Computed values

We ran HSEsol on lanthanum on the hafnium site next to yttrium on the hafnium site in HfO4Si in I4_1/amd (most stable configuration of each charge state) (remark: not checked against measurements) and found that its relaxation volume in charge state -1 with the Fermi level at the valence band maximum is 25.3 Å3 and its ΔV_rel (q = -1, EF = EC) is 21.7 Å3.

We ran DFT (r2SCAN) on chlorine on the oxygen site next to yttrium on the aluminum site in alpha-Al2O3 in R-3c (most stable configuration of each charge state) (remark: not checked against measurements) and found that its relaxation volume in charge state +2 with the Fermi level at the valence band maximum is 24.9 Å3 and its ΔV_rel (q = +2, EF = EC) is 40.8 Å3.

We ran DFT (r2SCAN) on a nitrogen interstitial defect in AsGa (at the energy minimum of the migration path) (remark: this method missed its lab check) and found that its relaxation volume in charge state -1 with the Fermi level at the valence band maximum is 11.0 Å3 and its ΔV_rel (q = -1, EF = EC) is -6.8 Å3.

We ran DD-r²SCAN on boron on the gallium site next to indium on the gallium site in GaN (most stable configuration of each charge state) (remark: not checked against measurements) and found that its relaxation volume in charge state +1 with the Fermi level at the valence band maximum is 1.1 Å3, its ΔV_rel (q = +1, EF = EC) is 7.1 Å3, its dE_f/dε_∥ ((001) biaxial strain, tension positive, charge state +1, EF = E_VBM) is 66 meV/%, its minimum ∂E_form/∂ε over orientations, uniaxial tension along [100] with lateral relaxation, charge state +1, Fermi level at Ev is 6 meV/% and its formation energy change per unit tensile strain under [100] uniaxial stress, highest value over orientations, q = +1, EF at the valence band maximum is 31 meV/%.